DFT results

Formula; Symmetry; Theory; Calculated least direct gap by G0W0 with spin-orbit coupling [eV]; Calculated excess of the least direct gap over the band gap by G0W0 with spin-orbit coupling [eV]
PbFCl-type CaBrF; P4/nmm; G0W0@r2SCAN (with r2SCAN's spin-orbit coupling added); 8.01; 0.00
GaAsP2O8; C2/c; G0W0@r2SCAN (with r2SCAN's spin-orbit coupling added); 7.42; 0.07
Ba5Sb4; Cmce; G0W0@r2SCAN (with r2SCAN's spin-orbit coupling added); 1.24; 0.32
Pb2OsH6; Fm-3m; G0W0@r2SCAN (with r2SCAN's spin-orbit coupling added); 2.20; 0.50
Cd5Te4Cl2; C2; G0W0@r2SCAN (with r2SCAN's spin-orbit coupling added); 1.77; 0.00
CdK4P2; R-3m; G0W0@r2SCAN (with r2SCAN's spin-orbit coupling added); 2.05; 0.08
K3SbSe4; I-43m; G0W0@r2SCAN (with r2SCAN's spin-orbit coupling added); 3.11; 0.00
K2SnGeH6; R3m; G0W0@r2SCAN (with r2SCAN's spin-orbit coupling added); 3.43; 0.02